Computed values

crystal, system, method, shortest Zn-Zn bond length in the cluster [angstrom], shortest distance to a surface O atom [angstrom], cluster charge by Bader (QTAIM) partitioning [e], total Hirshfeld spin moment of the cluster [μB], energy to detach the cluster from the support with its shape held frozen (positive if bound) [eV]
a 3-atom Zn cluster on bare wurtzite ZnO(10-10), lowest heaped or upright form, r2SCAN+rVV10, 2.51, 2.00, 0.64, 0.0, 2.65